First-principles data

1. hafnium (P6_3/mmc, No. 194), iron substitutional: PBEsol on r²SCAN geometries (remark: not checked against measurements) E_sol(Fe) vs. bulk Fe 1.09 eV
2. added Ta atom in a-Si2N2O, charge +1, Fermi level at mid-gap, mean over cells' lowest sites: DD-PBE0 on r²SCAN geometries (remark: not checked against measurements; a learned potential made the glass; the guest binds to a flaw of the glass in some cells; the glass settled further in some cells) E_sol (ref. free Ta atom) -5.80 eV
3. NbB2 (P6/mmm), O trapped at a vacancy of Nb, O next to 2 B, including the vacancy's formation, O taken from O2 gas, removed Nb referred to the pure element: r²SCAN+rVV10 on rescaled r²SCAN geometries (remark: not checked against measurements; the real crystal is probably full of vacancies, unlike this ideal one) solution energy without ZPE correction 1.79 eV, ZPE-corrected solution energy (ZPE from r2SCAN) 1.86 eV
4. Mo2C (Pbcn), Ag on C's site, rich limits set by the pure elements or spontaneous vacancies, ignoring other compounds: RPBE on r²SCAN geometries (remark: not checked against measurements) dissolution energy of Ag from bulk Ag (Mo-rich) 6.77 eV, dissolution energy of Ag from bulk Ag (C-rich) 7.31 eV
5. TiN (Fm-3m), Y on Ti's site, rich limits set by the pure elements or spontaneous vacancies, ignoring other compounds: PBEsol on r²SCAN geometries (remark: not checked against measurements) dissolution energy of Y from bulk Y (Ti-rich) 0.58 eV, dissolution energy of Y from bulk Y (N-rich) -1.96 eV
6. amorphous phase of La2Si2O7, one He atom, at one cell's lowest site, centred 2.62 Å from the nearest atom of the undisturbed glass, closest contact He to O 2.63 Å: r²SCAN+rVV10 (remark: not checked against measurements; a learned potential made the glass) solution energy (relative to the free gas, negative if bound) 0.02 eV, ΔZPE of dissolution 0.04 eV
7. platinum dialuminide (Fm-3m, No. 225), aluminum-site silver: PBEsol on r²SCAN geometries (remark: not checked against measurements) dissolution energy of Ag with elemental bulk Ag and Al as reference states 1.58 eV
8. palladium silicide (P-62m, No. 189), silicon-site silver, the lowest of the inequivalent sites: optB86b-vdW on r²SCAN geometries (remark: not checked against measurements) dissolution energy of Ag with elemental bulk Ag and Si as reference states 1.96 eV
9. niobium disilicide (P6_222, No. 180), niobium-site cobalt: PBEsol on r²SCAN geometries (remark: not checked against measurements) dissolution energy of Co with elemental bulk Co and Nb as reference states 2.03 eV
10. molybdenum monocarbide (P-6m2, No. 187), carbon-site gold: optB86b-vdW on r²SCAN geometries (remark: not checked against measurements) Au impurity formation energy, referenced to bulk Au and diamond 8.40 eV
11. hafnium nitride (Fm-3m, No. 225), Br bound to the N vacancy, Br next to 6 Hf and 12 N, including the vacancy's formation, Br taken from HBr with release of H2, removed N referred to the pure element: r2SCAN meta-GGA (remark: not checked against measurements) solution energy without ZPE correction 8.23 eV, ZPE-corrected solution energy 8.25 eV
12. RuAl (Pm-3m), Sc on Al's site: RPBE on r²SCAN geometries (remark: not checked against measurements) dissolution energy of Sc with elemental bulk Sc and Al as reference states 0.37 eV
13. palladium (Fm-3m, No. 225), I–vacancy complex, I next to 12 Pd, including the vacancy's formation, I taken from HI with release of H2: RPBE on rescaled r²SCAN geometries (remark: not checked against measurements; run without spin, though r2SCAN would give the crystal moments) solution energy without ZPE correction 0.86 eV, ZPE-corrected solution energy (ZPE from r2SCAN) 0.87 eV
14. added Ru atom in a-SrTiO3, charge +4, Fermi level at mid-gap, mean over cells' lowest sites: DD-PBE0 on r²SCAN geometries (remark: not checked against measurements; a learned potential made the glass) E_sol (ref. free Ru atom) -3.19 eV
15. purple plague (Fm-3m, No. 225), gold-site chromium: optB86b-vdW on r²SCAN geometries (remark: not checked against measurements) dissolution energy of Cr with elemental bulk Cr and Au as reference states 3.01 eV
16. copper dialuminide (I4/mcm, No. 140), aluminum-site scandium: optB86b-vdW on r²SCAN geometries (remark: not checked against measurements) dissolution energy of Sc with elemental bulk Sc and Al as reference states -0.77 eV